{"formula": "ThPd intermetallic", "sg": "No. 62", "case": "(001) facet, thickness t = 14.5 Å", "xc": "r²SCAN", "vacuum work function [eV]": 3.02}
{"formula": "pyrite-type ZnSe2(110)", "sg": "No. 205", "case": "thickness t = 4.5 Å", "xc": "LDA", "VBM depth below vacuum [eV]": 5.53}
{"formula": "Cd4S2SeTe", "sg": "No. 6", "case": "neutral Se-on-Te antisite (Se_Te), cell size N_atoms = 32", "xc": "r²SCAN", "mean outward displacement of first-shell atoms from the defect site [Å]": -0.135, "maximum displacement of a host atom from its unrelaxed position [Å]": 0.138}
{"formula": "Be3Ni intermetallic", "sg": "No. 139", "case": "(100) facet, thickness t = 6.3 Å", "xc": "PBE", "density of states within about 0.2 eV of the Fermi energy [states/eV per atom]": 0.430}
{"formula": "YAlO3", "sg": "R-3c", "case": "(11-20) surface, 10.6 Å film", "xc": "RPBE", "electron affinity χ [eV]": 2.14}
{"formula": "NbWSi4 (niobium tungsten silicide)", "sg": "No. 12", "case": "(100) facet, thickness t = 8.0 Å", "xc": "PBEsol", "avg. NN distance rNN [Å]": 2.552, "z_max − z_min of the slab's atomic positions [Å]": 6.397, "shortest interatomic distance d_min [Å]": 2.528}
{"formula": "InS (indium sulfide)", "case": "Sb at the S position (Sb_S) in a sheet, x_Sb = 25%", "xc": "PBE", "thickness d from the bottommost to the topmost atom [Å]": 5.833, "⟨d⟩ from the doped site to its 3 NNs [Å]": 2.938, "relative variation of the area per atom [%]": 0.186}
{"formula": "SnHf3O8 (tin hafnium oxide)", "sg": "No. 71", "xc": "PBEsol", "cell volume per atom [Å^3/atom]": 12.3}
{"formula": "Hf4AuAgAl6", "sg": "C2/m", "case": "neutral Al vacancy (next to 4 Al and 2 Au), 36-atom cell", "xc": "PBE", "density of states within about 0.4 eV of the Fermi energy [states/eV per atom]": 0.722}
{"formula": "Ti5C2N3(100)", "sg": "No. 12", "case": "thickness t = 13.1 Å", "xc": "PBE", "vacuum work function [eV]": 4.17}
{"formula": "Ti4CSe", "sg": "No. 22", "xc": "PBEsol", "density of states within about 0.4 eV of the Fermi energy [states/eV per atom]": 0.867}
{"formula": "InGaS3 (indium gallium sulfide)", "sg": "No. 9", "case": "(010) facet, thickness t = 6.7 Å", "xc": "PBEsol", "VBM depth below vacuum [eV]": 6.41}
{"formula": "ilmenite-type ZnSnO3(0001)", "sg": "No. 148", "case": "thickness t = 9.5 Å", "xc": "WC", "VBM depth below vacuum [eV]": 6.77}
{"formula": "BaSr4O5 (barium strontium oxide)", "sg": "No. 71", "case": "neutral O vacancy defect (v_O) (site 1 of 3), cell size N_atoms = 30", "xc": "PBEsol", "remark": "doubtful: the moment doesn't fit the electron count, so bands are partly filled on this k-mesh", "net spin magnetic moment per cell [μB]": 0.666, "maximum local spin moment [μB]": 0.020}
{"formula": "FeBr3 (iron bromide)", "sg": "No. 148", "xc": "TPSS", "calculated largest gap near EF [eV]": 0.566, "calculated electronic gap between occupied and empty levels [eV]": 0.566}
{"formula": "SbBr3", "sg": "No. 12", "case": "two-dimensional (2D) nanosheet, 2-layer stack", "xc": "PBE+D3(BJ)", "electron affinity χ [eV]": 4.23}
{"formula": "HfSe2 (hafnium selenide)", "case": "two-dimensional (2D) nanosheet", "xc": "PBE", "VBM depth below vacuum [eV]": 5.44}
{"formula": "La4N2S3(100)", "sg": "No. 58", "case": "thickness t = 6.8 Å", "xc": "r²SCAN+D3(BJ)", "VBM depth below vacuum [eV]": 4.92}
{"formula": "orthorhombic CaCl2", "sg": "No. 58", "case": "Br at the Cl position (Br_Cl), 1 out of 16", "xc": "PBEsol", "calculated largest gap near EF [eV]": 5.079, "calculated electronic gap between occupied and empty levels [eV]": 5.079, "expt.": "undoped CaCl2 (Pnnm): band gap 10.5 eV (single crystal, XPS and quantum yield)"}
{"formula": "YInSc2N4 (yttrium indium scandium nitride)", "sg": "No. 25", "xc": "PET-MAD-S 1.6 (machine-learned potential)", "heat of formation [eV per atom]": -1.56}
{"formula": "Al", "sg": "Fm-3m", "case": "(111) surface, 11.7 Å film", "xc": "PBE", "density of states within about 0.2 eV of the Fermi energy [states/eV per atom]": 0.475}
{"formula": "MgZnO2 (magnesium zinc oxide)", "sg": "No. 166", "case": "(11-20) facet, thickness t = 9.1 Å", "xc": "PBE", "avg. NN distance rNN [Å]": 2.052, "z_max − z_min of the slab's atomic positions [Å]": 7.523, "shortest interatomic distance d_min [Å]": 2.000}
{"formula": "wurtzite CdS(11-20)", "sg": "No. 186", "case": "thickness t = 4.1 Å", "xc": "PBE", "electron affinity χ [eV]": 3.76, "expt.": "CdS (P63mc): electron affinity 4.5 eV (approximate value)"}
{"formula": "PtSeTe", "sg": "No. 156", "xc": "WC", "density of states within about 0.2 eV of the Fermi energy [states/eV per atom]": 0.339, "Fermi-surface average of vF [10⁵ m/s]": 4.894}